Simulation summary

| crystal | system | theory | remark | result |
|---|---|---|---|---|
| the aqueous oxidation of the Si-Si bond of Si(OH)3-Si(SiH3)2GeH3 (a cluster model of SiGe) by peracetic acid | 3 further explicit waters, etchant at 1 mol/L, multistep oxidation | ωB97M-V/C-PCM//B3LYP-D4 | this method missed its lab check; in ωB97M-V/SMD it lies below a neighboring minimum, so is no barrier from that side | Gibbs energy of the second transition state relative to the separated reactants (H transfer, 25 °C) 56.0 kJ/mol |
| Si-O bond breaking by H2F3⁻ in the water-solvated Si(CH3)(OH)2-OSi(OH)3 cluster model of a low-permittivity organosilicate | explicit solvation by 3 further H2O, 1 mol dm⁻³ etchant, by an associative mechanism | LC-ωPBE-D3(BJ)/SMD//B3LYP-D4 | this method missed its lab check; in ωB97M-V/SMD it lies below a neighboring minimum, so is no barrier from that side | Gibbs energy of the second transition state relative to the separated reactants (H transfer, 25 °C) 54.7 kJ/mol |
| silicon–oxygen bond rupture by the combined action of HF and H3PO4 in water for the Si(OSiH3)(CH3)2–OSiH3 cluster representing a low-k organosilicate | 1 M pre-complexed etchant, +3 explicit H2O, associative route | LC-ωPBE-D3(BJ)/SMD//B3LYP-D4 | this method missed its lab check; in ωB97M-V/SMD it lies below a neighboring minimum, so is no barrier from that side | Gibbs energy of the second transition state relative to the separated reactants (Si-O breaks and H transfer, 25 °C) 77.9 kJ/mol |
| NH3-facilitated splitting of the Si–N linkage of Si(NH2)(OH)2-NH2 (a molecular model of silicon nitride) by water in aqueous media | explicit solvation by 3 further H2O, 1 mol dm⁻³ etchant, by an associative mechanism | r²SCAN-D4/SMD//B3LYP-D4 | this method missed its lab check; in ωB97M-V/SMD it lies below a neighboring minimum, so is no barrier from that side | Gibbs energy of the second transition state relative to the separated reactants (H transfer, 25 °C) -0.7 kJ/mol |
| H3PO4-facilitated splitting of the Si–N linkage of Si(NH2)(OH)2-NH2 (a molecular model of silicon nitride) by water in aqueous media | explicit solvation by 3 further H2O, 1 mol dm⁻³ etchant, by an associative mechanism | LC-ωPBE-D3(BJ)/SMD//B3LYP-D4 | this method missed its lab check | Gibbs energy of the second transition state relative to the separated reactants (2 H transfers, 25 °C) -19.8 kJ/mol |
| the aqueous cleavage of the Si-O bond of Si(OH)3-OH by water (helped by HF) | 3 further explicit waters, etchant at 1 mol/L, associative path | PBE0-D3(BJ)/SMD//B3LYP-D4 | this method missed its lab check; in ωB97M-V/SMD it lies below a neighboring minimum, so is no barrier from that side | Gibbs energy of the second transition state relative to the separated reactants (H transfer, 25 °C) 72.7 kJ/mol; Gibbs energy of the third transition state relative to the separated reactants (H transfer, 25 °C) 72.6 kJ/mol; Gibbs energy of the fourth transition state relative to the separated reactants (Si-O breaks and H transfer, 25 °C) 65.4 kJ/mol |
| the aqueous cleavage of the Si-P bond of SiH2(OH)-PH2 (a cluster model of phosphorus-doped silicon) by acid hydrolysis with H3O⁺ | 3 further explicit waters, etchant at 1 mol/L, direct path with no adduct | PBE0-D3(BJ)/SMD//B3LYP-D4 | this method missed its lab check; no saddle was found, so a constrained structure stands in for it; probably too high, as the hydronium must stay beside the bond | Gibbs energy of the second transition state relative to the separated reactants (Si-O forms, Si-P breaks and H transfer, 25 °C) 62.3 kJ/mol |
| HF/H3PO4 attack on the Si–N bond of Si(OSiH3)(NH2)2–NHSiH3 (SiON cluster model) in water | 1 M pre-complexed etchant, +3 explicit H2O, associative route | LC-ωPBE-D3(BJ)/SMD//B3LYP-D4 | this method missed its lab check; in ωB97M-V/SMD it lies below a neighboring minimum, so is no barrier from that side | Gibbs energy of the second transition state relative to the separated reactants (H transfer, 25 °C) -53.2 kJ/mol |
| Si(CH2CH2CF3)(OH)2-OSiH3 + HF Si-O bond-cleavage step in water, on a cluster model of a low-κ film or silane monolayer | explicit solvation by 3 further H2O, 1 mol dm⁻³ etchant, by an associative mechanism | ωB97M-V/C-PCM//B3LYP-D4 | this method missed its lab check; in ωB97M-V/SMD it lies below a neighboring minimum, so is no barrier from that side | Gibbs energy of the second transition state relative to the separated reactants (H transfer, 25 °C) 53.7 kJ/mol; Gibbs energy of the third transition state relative to the separated reactants (Si-O breaks, 25 °C) 46.4 kJ/mol |
| Si–C bond oxidation by H2SO5 in aqueous solution for the Si(OH)2F-CH3 cluster model of low-k organosilicate glass | 1 mol dm⁻³ preassociated etchant, 3 further water molecules treated explicitly, oxidation in more than one elementary step | ωB97M-V/C-PCM//B3LYP-D4 | this method missed its lab check; probably too high, as this functional overestimates saddles with a long O-O bond | Gibbs energy of the second transition state relative to the separated reactants (C-O forms, Si-C breaks, O-O breaks and H transfer, 25 °C) 140.8 kJ/mol |
| scission of the Si-N bond of Si(NH2)3-NH2 (a Si3N4 model cluster) by OH⁻ in aqueous solution | explicit solvation by 6 further H2O, 1 mol dm⁻³ etchant, by an associative mechanism | ωB97M-V/C-PCM//B3LYP-D4 | this method missed its lab check; in ωB97M-V/SMD it lies below a neighboring minimum, so is no barrier from that side | Gibbs energy of the second transition state relative to the separated reactants (H transfer, 25 °C) 43.5 kJ/mol; Gibbs energy of the third transition state relative to the separated reactants (Si-N breaks and H transfer, 25 °C) 24.6 kJ/mol |
| Ge–O bond cleavage in Ge(OH)3-OSiH3 (a cluster model of SiGe oxide) by aqueous OH⁻ | explicit solvation by 4 further H2O, 1 mol dm⁻³ etchant, by an associative mechanism | r²SCAN-D4/SMD//B3LYP-D4 | this method missed its lab check; in ωB97M-V/SMD it lies below a neighboring minimum, so is no barrier from that side | Gibbs energy of the second transition state relative to the separated reactants (H transfer, 25 °C) -3.6 kJ/mol |
| aqueous hydrolysis of the Si–N bond in the silicon nitride cluster model SiF3–N(SiH3)2, assisted by acetic acid | explicit solvation by 3 further H2O, 1 mol dm⁻³ etchant, by an associative mechanism | r²SCAN-D4/SMD//B3LYP-D4 | this method missed its lab check; in ωB97M-V/SMD it lies below a neighboring minimum, so is no barrier from that side | Gibbs energy of the second transition state relative to the separated reactants (H transfer, 25 °C) -2.5 kJ/mol |
| the aqueous cleavage of the Si-O bond of Si(CH3)2-O in the ring Si(CH3)2O(SiH2O) (a cluster model of a low-k organosilicate) by H3PO4 | 3 further explicit waters, etchant at 1 mol/L, associative path | LC-ωPBE-D3(BJ)/SMD//B3LYP-D4 | this method missed its lab check; in ωB97M-V/SMD it lies below a neighboring minimum, so is no barrier from that side | Gibbs energy of the second transition state relative to the separated reactants (2 H transfers, 25 °C) 36.1 kJ/mol |
| aqueous cleavage of the Si-Ge bond of Si(OH)-Ge at a corner of a ten-atom cage cut from silicon and capped with H, as on a (111) face, with Si elsewhere (a cluster model of SiGe) by F⁻ | explicit solvation by 3 further H2O, 1 mol dm⁻³ etchant, by an associative mechanism | ωB97M-V/C-PCM//B3LYP-D4 | this method missed its lab check; no saddle was found, so a constrained structure stands in for it | Gibbs energy of the second transition state relative to the separated reactants (Si-Ge breaks, 25 °C) 24.9 kJ/mol |